Computed values

1. Ge(100)-(2×1), with one H on each dimer atom, etch step (*Ge)2(*GeH)Ge• + CF3I(g) → (*Ge)2(*GeH)GeI + CF3(g) (the dangling bond taking I from CF3I), 1.28 nm² cell: RPBE//r2SCAN+rVV10 (remark: r2SCAN+rVV10 missed its lab check on barriers; no saddle was found; semilocal DFT tends to lower or remove radicals' barriers; the barrier from the intact adsorbed state is unknown) overall activation barrier including desorption (largest uphill energy difference from any state to a later one) 0.00 eV
2. gas-phase dissociative ionization e⁻ + RhCp(CO)(thf) → Rh(CO)(thf) + Cp⁺ + 2 e⁻, thf: tetrahydrofuran: r2SCAN-D4//ωB97X-D3(BJ) (remark: not checked against measurements) thermodynamic threshold (T = 0 K) 11.10 eV
3. isolated GaN(10-10) slab of 6 cation planes built from the P6_3mc wurtzite phase, 2×1 cell, bare, doped with 1 Sc for Ga per 33 Å² cell, dopants in the outermost cation layer: r2SCAN+rVV10 (remark: not checked against measurements) solution energy (taking up rock-salt ScN and giving off wurtzite GaN) 0.660 eV per Sc, ΔE_vac(doped) − ΔE_vac(undoped) with ΔE_vac taken as dopant-side face minus far face -1.72 eV
4. reaction Ru(acac)2(CO)2(g) + 10/3 O3(g) → Ru(s) + 4 CO2(g) + 8 CO(g) + 7 H2(g), acac: acetylacetonate: ωB97M-V with measured sublimation enthalpies (remark: this method missed its lab check) reaction enthalpy at 298 K -19.92 eV